Computed values

At the r²SCAN level, the (010) Ag<sub>3</sub>As<sub>6</sub>InO<sub>24</sub>PbZn<sub>4</sub> surface [C2] shows a surface energy σ of 0.7 J/m2.
At the r2SCAN+rVV10 level, the (110) GaLiS<sub>2</sub> surface [I-42d] shows a surface energy σ of 0.7 J/m2.
At the r²SCAN level, the (10-10) I<sub>3</sub>RbTl<sub>2</sub> surface [P-3m1] shows a surface energy σ of 0.1 J/m2.
At the r2SCAN+D4 level, the (0001) BiPtSb surface [P3m1] shows a surface energy σ of 0.4 J/m2.
At the r²SCAN level, the (0001) F<sub>2</sub>SeSr<sub>2</sub> surface [P-3m1] shows a surface energy σ of 0.5 J/m2.
At the r²SCAN level, the (1-12) As<sub>24</sub>BeMg<sub>11</sub>Si<sub>11</sub>Sn surface [P1] shows a surface energy σ of 0.8 J/m2.
According to r2SCAN+rVV10, the (312) Ba<sub>4</sub>Bi<sub>2</sub>Te surface [I-42d] has a surface energy σ of 0.6 J/m2.
At the r2SCAN+rVV10 level, the (0001) surface of Bi4GeS7 [P-3m1] (another cut) shows a surface energy σ of 0.3 J/m2.
According to r²SCAN, the (010) Be<sub>2</sub>GeN<sub>4</sub>Si surface [Pmc2<sub>1</sub>] has a surface energy σ of 2.0 J/m2.
According to r2SCAN+rVV10, the (100) IrSSi surface [P2<sub>1</sub>/c] has a surface energy σ of 1.4 J/m2.
At the r²SCAN level, the (0001) B<sub>2</sub>HfO<sub>6</sub>Sr surface [R-3] shows a surface energy σ of 0.9 J/m2.
At the r²SCAN level, the (111) Ir<sub>2</sub>LiTa surface [Fm-3m] shows a surface energy σ of 2.9 J/m2.
At the r²SCAN level, the (021) surface of Ac3O3(BO3) [Cmc21] shows a surface energy σ of 0.6 J/m2.
At the r²SCAN level, the (021) Pt<sub>7</sub>Rh<sub>9</sub>Ta<sub>4</sub> surface [Pm] shows a surface energy σ of 2.5 J/m2.
According to r²SCAN, the (112) Al<sub>2</sub>Fe<sub>4</sub>TiW surface [P4/mmm] (treated as non-magnetic) has a surface energy σ of 3.2 J/m2.
At the r²SCAN level, the (111) CoP<sub>2</sub>Ru surface [P2<sub>1</sub>] (treated as non-magnetic) shows a surface energy σ of 1.5 J/m2.
At the r²SCAN level, the (013) surface of VW [Imma] shows a surface energy σ of 3.5 J/m2.
According to r²SCAN, the (101) BNbW<sub>2</sub> surface [Cmcm] has a surface energy σ of 3.4 J/m2.
At the r2SCAN+rVV10 level, the (21-30) surface of AcGe2 [P6/mmm] (remark: perhaps lowered by a distortion) shows a surface energy σ of 0.8 J/m2.
At the r2SCAN+rVV10 level, the (10-1) LaO<sub>6</sub>Ta<sub>2</sub> surface [C2/m] shows a surface energy σ of 1.1 J/m2.
According to PBEsol, the (111) BLaLiPd<sub>6</sub> surface [F-43m] has a surface energy σ of 1.4 J/m2.
According to r²SCAN, the (103) IrPt<sub>3</sub>Si<sub>2</sub> surface [Pmmm] has a surface energy σ of 1.9 J/m2.
According to r²SCAN, the (001) Au<sub>2</sub>Ta surface [I4/mmm] has a surface energy σ of 1.2 J/m2.
At the r²SCAN level, the (110) As<sub>4</sub>BeMgSi<sub>2</sub> surface [I-4] shows a surface energy σ of 0.8 J/m2.
According to r²SCAN, the (21-31) As<sub>7</sub>Rh<sub>12</sub>Th<sub>2</sub> surface [P-3] has a surface energy σ of 1.4 J/m2.
According to r2SCAN+rVV10, the (12-32) F<sub>24</sub>P<sub>7</sub>Pt<sub>2</sub>Sb surface [R3m] has a surface energy σ of 0.1 J/m2.
At the r²SCAN level, the (110) Fe<sub>3</sub>NiZr<sub>2</sub> surface [P1] shows a surface energy σ of 2.3 J/m2.
At the r²SCAN level, the (001) surface of Rh2Pt6P3 [I41md] shows a surface energy σ of 1.1 J/m2.
At the r²SCAN level, the (10-11) Hf<sub>4</sub>InN<sub>3</sub> surface [P6<sub>3</sub>/mmc] shows a surface energy σ of 2.0 J/m2.
At the r²SCAN level, the (10-11) N<sub>2</sub>NbSc surface [P6<sub>3</sub>/mmc] shows a surface energy σ of 2.6 J/m2.
At the r²SCAN level, the (110) surface of Bi12RhTa2ReO28 [P1] (remark: perhaps lowered by a distortion) shows a surface energy σ of 0.5 J/m2.
At the r2SCAN+rVV10 level, the (130) BeF<sub>2</sub> surface [C2/m] shows a surface energy σ of 0.2 J/m2.